With PBE0-D3(BJ), we obtain for gaseous GaMe2(hfac) (hfac: hexafluoroacetylacetonato) a dipole moment of 0.76 D, a HOMO energy of -7.69 eV, a theoretical HOMO-LUMO gap of 4.70 eV, a zero-point energy of 366.3 kJ/mol, a standard entropy at 298 K of 571 J/(mol K) and a harmonic wavenumber of the strongest infrared band of 1242 cm-1.

With ωB97M-V without VV10//ωB97X-D3(BJ), we obtain for gaseous PF2 (name: phosphorus difluoride) a dipole moment of 1.04 D.

Calculations on gaseous RuF5 with PBE0-D3(BJ) yield a dipole moment of 0.65 D, a HOMO energy of -10.56 eV, a theoretical HOMO-LUMO gap of 4.54 eV, a zero-point energy of 30.4 kJ/mol and a standard entropy at 298 K of 356 J/(mol K).

With scalar-relativistic r²SCAN, we obtain for a single gas-phase pair of neutral Sr and Pd atoms (for the lowest state found, signed by the polarity of the palladium end) a dipole moment (0.3 Å apart) of 2.13 D, a dipole moment (0.35 Å apart) of 1.49 D, a dipole moment (0.4 Å apart) of -0.05 D, a dipole moment (0.45 Å apart) of -1.47 D, a dipole moment (0.5 Å apart) of -2.79 D and a dipole moment (0.6 Å apart) of -3.65 D.

With PBE0-D3(BJ), we obtain for gaseous ScCp2H a dipole moment of 1.95 D, a HOMO energy of -6.50 eV, a theoretical HOMO-LUMO gap of 5.13 eV, a zero-point energy of 456.2 kJ/mol, a standard entropy at 298 K of 415 J/(mol K) and a harmonic wavenumber of the strongest infrared band of 807 cm-1.

Calculations on gaseous InH2(hmds) (hmds: bis(trimethylsilyl)amido) with PBE0-D3(BJ) yield a dipole moment of 0.37 D, a HOMO energy of -6.75 eV, a theoretical HOMO-LUMO gap of 5.33 eV, a zero-point energy of 631.1 kJ/mol, a standard entropy at 298 K of 579 J/(mol K) and a harmonic wavenumber of the strongest infrared band of 980 cm-1.

Calculations on gaseous SiH2(CH2)(CH3) with ωB97X-D3(BJ) yield a dipole moment of 0.81 D.

Calculations on gaseous GaMe2Br with PBE0-D3(BJ) yield a dipole moment of 2.93 D, a HOMO energy of -7.56 eV, a theoretical HOMO-LUMO gap of 6.58 eV, a zero-point energy of 190.2 kJ/mol, a standard entropy at 298 K of 367 J/(mol K) and a harmonic wavenumber of the strongest infrared band of 785 cm-1.

With ωB97M-V without VV10//ωB97X-D3(BJ), we obtain for gaseous SiI2 (name: diiodosilylene) a dipole moment of 0.81 D.

With PBE0-D3(BJ), we obtain for gaseous CH3CH2C(O)CHCHCCH a dipole moment of 2.67 D, a HOMO energy of -7.41 eV, a theoretical HOMO-LUMO gap of 5.16 eV, a zero-point energy of 335.2 kJ/mol and a standard entropy at 298 K of 383 J/(mol K).

Calculations on gaseous Ti(NHtBu)(OMe)3 with PBE0-D3(BJ) yield a dipole moment of 0.41 D, a HOMO energy of -6.49 eV, a theoretical HOMO-LUMO gap of 5.82 eV, a zero-point energy of 689.2 kJ/mol, a standard entropy at 298 K of 595 J/(mol K) and a harmonic wavenumber of the strongest infrared band of 1198 cm-1.

Calculations on gaseous MoBr5 with PBE0-D3(BJ) yield a dipole moment of 1.70 D, a HOMO energy of -7.49 eV, a theoretical HOMO-LUMO gap of 2.50 eV, a zero-point energy of 12.1 kJ/mol, a standard entropy at 298 K of 459 J/(mol K) and a harmonic wavenumber of the strongest infrared band of 298 cm-1.

With scalar-relativistic r²SCAN, we obtain for a single gas-phase pair of neutral He and Ge atoms (for the lowest state found, signed by the polarity of the germanium end) a dipole moment (0.07 Å apart) of -0.74 D, a dipole moment (0.1 Å apart) of -0.64 D, a dipole moment (0.125 Å apart) of -0.56 D, a dipole moment (0.15 Å apart) of -0.56 D, a dipole moment (0.2 Å apart) of -0.68 D and a dipole moment (0.25 Å apart) of -0.84 D.

Calculations on gaseous RuH(CH3)(chd)(CO)2 (chd: 1,3-cyclohexadiene) with ωB97X-D3(BJ) (remark: a species has a lower, rearranged form) yield a dipole moment of 3.35 D.

Calculations on gaseous SiCl2(CH2CH2CH3)(OSiH2OSiH2OH) with ωB97X-D3(BJ) yield a dipole moment of 1.01 D.

With PBE0-D3(BJ), we obtain for gaseous V(NtBu)(OEt)3 a dipole moment of 3.31 D, a HOMO energy of -7.40 eV, a theoretical HOMO-LUMO gap of 6.46 eV, a zero-point energy of 890.1 kJ/mol, a standard entropy at 298 K of 611 J/(mol K) and a harmonic wavenumber of the strongest infrared band of 1153 cm-1.

Calculations on gaseous Si(tBu)Cl2 (name: (tert-butyl)dichlorosilicon) with ωB97M-V without VV10//ωB97X-D3(BJ) yield a dipole moment of 2.27 D.

With rev-vdW-DF2, we obtain for gaseous AlC8H22N3, the monomer of Al2(NHtBu)2(NMe2)4 (from the crystal with space group P21/c, 2 formula units per primitive cell) a dipole moment of 0.44 D.

With PBE0-D3(BJ), we obtain for gaseous CoCl2(AsH3) a dipole moment of 4.94 D, a HOMO energy of -7.81 eV, a theoretical HOMO-LUMO gap of 4.72 eV, a zero-point energy of 69.5 kJ/mol, a standard entropy at 298 K of 401 J/(mol K) and a harmonic wavenumber of the strongest infrared band of 459 cm-1.

With PBE0-D3(BJ), we obtain for gaseous MnF2 a dipole moment of 0.00 D, a HOMO energy of -8.75 eV, a theoretical HOMO-LUMO gap of 6.09 eV, a zero-point energy of 9.5 kJ/mol, a standard entropy at 298 K of 271 J/(mol K) and a harmonic wavenumber of the strongest infrared band of 738 cm-1.

Calculations on gaseous Al(NMe2)3 (name: tris(dimethylamido)aluminium) with ωB97M-V without VV10//ωB97X-D3(BJ) yield a dipole moment of 0.00 D.

Calculations on gaseous [Ga(NH2)]2 with PBE0-D3(BJ) yield a dipole moment of 1.85 D, a HOMO energy of -5.18 eV, a theoretical HOMO-LUMO gap of 3.80 eV, a zero-point energy of 134.1 kJ/mol, a standard entropy at 298 K of 339 J/(mol K) and a harmonic wavenumber of the strongest infrared band of 328 cm-1.

Calculations on gaseous BF3(py) (name: trifluoro(pyridine)boron) with ωB97M-V without VV10//ωB97X-D3(BJ) yield a dipole moment of 8.15 D.

With PBE0-D3(BJ), we obtain for gaseous Ti(CH2Ph)Cl3 a dipole moment of 2.46 D, a HOMO energy of -6.94 eV, a theoretical HOMO-LUMO gap of 3.96 eV, a zero-point energy of 319.9 kJ/mol, a standard entropy at 298 K of 471 J/(mol K) and a harmonic wavenumber of the strongest infrared band of 475 cm-1.